Computed values

According to PBEsol, CoRu2 (space group Fm-3m) has a formation energy of 0.77 eV/atom. According to LAK, CrGeO<sub>3</sub> (space group R-3, rhombohedral) (remark: doubtful: it includes the strain energy of another functional's geometry) has a formation energy of -1.87 eV/atom. According to PET-MAD-S 1.6 (machine-learned potential), N<sub>3</sub>Nb<sub>2</sub>Ta (space group Immm, orthorhombic) has a formation energy of -1.14 eV/atom. According to rSCAN, CdSe<sub>2</sub>Sn (space group P4/nmm, tetragonal) (remark: doubtful: it includes the strain energy of another functional's geometry) has a formation energy of -0.33 eV/atom. At the PBEsol level, As<sub>2</sub>F<sub>2</sub>OSr<sub>2</sub>Ti<sub>2</sub> (space group I4/mmm, tetragonal) shows a formation energy of -2.45 eV/atom. According to PBE+D3(BJ), CaGe2 (space group P-3m1) (remark: doubtful: it includes the strain energy of another functional's geometry) has a formation energy of -0.52 eV/atom. According to PBE+D3(BJ), Se<sub>2</sub>Sn<sub>3</sub>Te<sub>4</sub> (space group P3m1, trigonal) has a formation energy of -0.19 eV/atom. According to PBEsol, AlCu (space group Pm-3m) (started as P4/mmm) has a formation energy of -0.16 eV/atom. As measured, AlCu (C2/m) has a formation enthalpy of -9.8 kcal/mol (298 K).